First-principles data

AlZn4Cu2 (Cmmm) was studied in DFT (r2SCAN), where its Re(ε) at 633 nm equals -20 and its imaginary permittivity ε″ at 633 nm equals 34.

Within DFT (r2SCAN), RhSr2Si3 (Fmmm) is found to have a Re(ε) at 633 nm of -1.3 and an imaginary permittivity ε″ at 633 nm of 8.0.

FeCaSi (P4/nmm) was studied in DFT (r2SCAN), where its Re(ε) at 633 nm equals 1.3 and its imaginary permittivity ε″ at 633 nm equals 19.

Within DFT (r2SCAN), IrCoTe6 (R-3) is found to have a Re(ε) at 633 nm of 5.1 and an imaginary permittivity ε″ at 633 nm of 29.

Within DFT (r2SCAN), AgPd4Fe (Pmmm) is found to have a Re(ε) at 633 nm of -14 and an imaginary permittivity ε″ at 633 nm of 24.

Within r2SCAN+rVV10, La4PtSe2S (P2/m) is found to have a Re(ε) at 633 nm of -0.76 and an imaginary permittivity ε″ at 633 nm of 4.5.

Within DFT (r2SCAN), Pt2LaSbAs (P4/nmm) is found to have a Re(ε) at 633 nm of 3.4 and an imaginary permittivity ε″ at 633 nm of 16.

Ti2Pt3Cu4 (C2/m) was studied in DFT (r2SCAN), where its Re(ε) at 633 nm equals 11 and its imaginary permittivity ε″ at 633 nm equals 32.

Within DFT (r2SCAN), Al4RhSc5 (P4/mmm) is found to have a Re(ε) at 633 nm of -1.4 and an imaginary permittivity ε″ at 633 nm of 28.

Within DFT (r2SCAN), La3Ge4 (Immm) is found to have a Re(ε) at 633 nm of 3.6 and an imaginary permittivity ε″ at 633 nm of 13.

Y3Pd2Ga7 (Cmmm) was studied in DFT (r2SCAN), where its Re(ε) at 633 nm equals -8.3 and its imaginary permittivity ε″ at 633 nm equals 20.

Within r2SCAN+rVV10, La3BiTe2 (Immm) is found to have a Re(ε) at 633 nm of 5.9 and an imaginary permittivity ε″ at 633 nm of 5.5.

GaZn2Sc3 (P-3m1) was studied in DFT (r2SCAN), where its Re(ε) at 633 nm equals 1.8 and its imaginary permittivity ε″ at 633 nm equals 24.

Within DFT (r2SCAN), Rh4Sr3Si4 (Immm) is found to have a Re(ε) at 633 nm of -2.2 and an imaginary permittivity ε″ at 633 nm of 14.

Within DFT (r2SCAN), Au4Pd4Ti (I4/mmm) is found to have a Re(ε) at 633 nm of -14 and an imaginary permittivity ε″ at 633 nm of 31.

Within DFT (r2SCAN), LiLa4Cd3 (I4/mmm) is found to have a Re(ε) at 633 nm of -5.6 and an imaginary permittivity ε″ at 633 nm of 15.